crystal & space group & system & functional & remark & magnetic moment [μB per atom] \\
\hline
GdZnAsO & P4/nmm & - & HSEsol & - & 1.75 \\
IrCo2Pt & R-3m & - & GGA-PBEsol & - & 0.95 \\
NdPdPb2 & Cmcm & - & GGA-PBEsol & - & 0.88 \\
CsCaMnCl6(100) surface & C2 & 6.9-Å-thick slab & HSE12 & - & 0.44 \\
HfZr2Fe6Al3 & Immm & - & GGA-PBEsol & - & 0.21 \\
TiHf2NbO8 & Cmmm & (100) surface, 10.1 Å film & HSE & - & 0.08 \\
Fe2Rh3Cu(10-10) surface & P-3m1 & 7.2-Å-thick slab & GGA-PBEsol & doubtful: the cells may differ in a second way, such as a distortion that only some of them made, so their differences needn't come from the stated change & 1.19 \\
HfZrVS6 & Cm & - & r2SCAN+D3(BJ) & - & 0.11 \\